[DFT-PBEsol] ordered Zr0.5Ti0.5Te2, 2D slab, +1.2% biaxial strain in its plane: average nearest-neighbor distance ⟨dNN⟩ = 2.791 Å, out-of-plane distance between the outermost atoms = 3.564 Å, shortest Zr–neighbor distance in the first coordination shell = 2.865 Å, distance from Zr to its farthest first-shell neighbor = 2.870 Å
[mBJ] zinc-blende ZnSe (F-43m), -4.5% biaxial strain in the (001) plane, other dimensions held: calculated min. direct gap = 2.928 eV [experiment: unstrained ZnSe (sphalerite, F-43m): band gap 2.58 eV (at Γ)]
[LAK] delta′-niobium mononitride (P6_3/mmc), -0.8% uniaxial strain along [1-100]: near-Fermi-level density of states (DOS, window half-width ≈ 0.2 eV) = 0.276 states/eV per atom, average electron speed at the Fermi level = 4.367 10⁵ m/s
[B3LYP] CsFeS2 (Immm): calculated VBM–CBM gap = 2.8 eV
[DFT-PBE] In3GaAs4 (P-43m) (remark: doubtful): empirically predicted hardness HV = 3.149 GPa, polycrystalline P-wave velocity = 3.869 km/s, shear sound speed (polycrystalline) = 1.989 km/s, ΘD (elastic) = 218.1 K
[SevenNet-0 (machine-learned potential)] Sr2LaTaO6 (Pmm2): formation energy per atom = -3.0 eV/atom
[DFT-PBE] Ta2VMn3Ga3 (Ima2): atomic volume = 14 Å3/atom
[DFT-PBE] tungsten diarsenide (C2/m): atomic volume = 17 Å3/atom